[optB88-vdW+SOC] cubic MnZrF6: total magnetic moment per atom = 0.62 μB per atom
[HSEsol] orthorhombic InGaAl2P4 (Amm2, No. 38), +0.5% biaxial strain in the (001) plane: calculated lowest direct band-gap energy E_dir = 2.096 eV
[TM] In2SSe2 (Cm): hole effective mass (harmonic mean over directions) = 0.935 m_e
[HSE06+D3(BJ)] trigonal Al2C (P-3m1, No. 164): calculated band gap = 0.00 eV
[PBEsol+U] monoclinic LaYIr2Al (C2, No. 5): electronic DOS in a window of about ±0.4 eV centered on the Fermi energy = 0.617 states/eV per atom
[PBEsol] trigonal NiTiAl2 (P3m1, No. 156): lowest Γ-point phonon frequency excluding acoustic modes (imaginary reported as negative) = 84.85 cm^-1, 300 K lattice-scattering resistivity in the basal plane = 124.5 micro-ohm cm, e-ph resistivity at room temperature (I ∥ c) = 91.09 micro-ohm cm, EPC constant λ = 0.842, electron mean free path (EMFP) at room temperature = 2.149 nm
[mBJ] tetragonal CsLiI2 (P4/nmm, No. 129), -1.5% uniaxial strain along [001]: calculated band gap = 4.91 eV
[PBEsol] cubic Cd2Si (Fm-3m, No. 225): V/N = 21.5 Å^3/atom
[PBEsol] orthorhombic Ir2PtCuAl4 (C222, No. 21): E_form = -0.78 eV/atom
[r2SCAN] monoclinic MgHg2Be3S6 (Cm, No. 8): direction-averaged optical dielectric constant = 5.745, orientationally averaged refractive index in the long-wavelength limit = 2.397
[PBEsol] orthorhombic Ti2PtCuAl4 (Amm2, No. 38): lowest Γ-point phonon frequency excluding acoustic modes (imaginary reported as negative) = 104.2 cm^-1, EPC constant λ = 0.443, electron mean free path (EMFP) at room temperature = 2.957 nm
[r2SCAN] orthorhombic Ta2VCN2 (Ama2, No. 40): E_form = -0.92 eV/atom
[PBEsol] tetragonal Y2RuZn2 (I4/mmm, No. 139): K0 = 84 GPa
[HSE06+D3(BJ)] trigonal Zr3S2Se4 (P-3m1, No. 164), +1% biaxial strain in the (0001) plane: calculated lowest direct band-gap energy E_dir = 1.373 eV, strain energy = 2.208 meV atom⁻¹, average of the two in-plane principal stresses (tension taken as positive) = 1.516 GPa
[r2SCAN] hexagonal Hf2VC (P6_3/mmc, No. 194): V/N = 16.1 Å^3/atom
[r2SCAN] orthorhombic BaScAgS2Se (Cmcm, No. 63): V/N = 24.0 Å^3/atom
[r2SCANh] orthorhombic ScAlN2 (Pmmm, No. 47): calculated band gap = 1.71 eV
[r2SCAN] monoclinic HgBiOSe (C2, No. 5): E_form = -0.70 eV/atom
[r2SCAN+D3(BJ)] orthorhombic CsRb2MgBr5 (Immm, No. 71), -0.75% biaxial strain in the (100) plane: strain energy = 0.527 meV atom⁻¹, average of the two in-plane principal stresses (tension taken as positive) = -0.317 GPa
[HSE06] monoclinic Zn6Se5O (Pm, No. 6): V/N = 21.0 Å^3/atom
[PET-OMat-S (machine-learned potential)] L21 TiCo2Ge, +1% biaxial strain in the (110) plane: lowest Γ-point phonon frequency excluding acoustic modes (imaginary reported as negative) = 184.7 cm^-1
[LDA] CuPt-ordered Ga2PAs (R3m): E_form = -0.34 eV/atom
[rev-vdW-DF2] PdTe2 (P-3m1): lowest Γ-point phonon frequency excluding acoustic modes (imaginary reported as negative) = 79.12 cm^-1
[r2SCAN] Nb3Fe2Pd (P4/mmm): electronic DOS in a window of about ±0.4 eV centered on the Fermi energy = 0.856 states/eV per atom, spin polarisation in the vicinity of the Fermi level = 21.02 %, highest spin moment of any atom = 1.847 Bohr magnetons
[HSE06] cubic Ti6PdIn (Pm-3, No. 200): V/N = 16.8 Å^3/atom
[SevenNet-0 (machine-learned potential)] monoclinic Ga2Al3O8 (C2/m, No. 12), +2% biaxial strain in the (010) plane (remark: without LO-TO splitting): highest phonon wavenumber at q = 0 (without LO–TO splitting) = 689 cm^-1
[PBEsol] tetragonal K5InO2S (P4/mmm, No. 123): elastic stiffness coefficient c33 = 52.48 GPa, elastic stiffness coefficient c44 = 13.44 GPa, VRH Poisson's ratio = 0.250, polycrystalline longitudinal sound velocity = 4.029 km s⁻¹, aggregate shear-wave velocity VS = 2.326 km s⁻¹, elastic Debye temperature θD = 252.0 K
[r2SCAN+rVV10] Li2RhIn (F-43m), on the lattice of Li2AgIn: electronic DOS in a window of about ±0.2 eV centered on the Fermi energy = 0.380 states/eV per atom, mean Fermi speed = 7.206 10⁵ m/s
[HSE06] orthorhombic SnMoTe4 (Pmmn, No. 59): calculated band gap = 0.00 eV
[PBEsol] orthorhombic PbCd3Se3Te (Pmm2, No. 25), -1.5% biaxial strain in the (010) plane: V/N = 31.8 Å^3/atom
[r2SCAN-L] YbHgSn (P63mc), +2% biaxial strain in the (0001) plane (remark: 4f levels left out): calculated band gap = 0.00 eV
[r2SCAN+rVV10] CdGe2I6 (C2/m): hole effective mass (harmonic mean over directions) = 1.003 m_e